First-principles data

[r²SCAN] NbTaTiC3 [Pm], [001], [100] shear strain component = +3%: density of states N(E) averaged over approximately EF ± 0.4 eV = 0.308 states/eV per atom, strain energy per atom = 7.375 meV per atom, shear stress σs = 7.135 GPa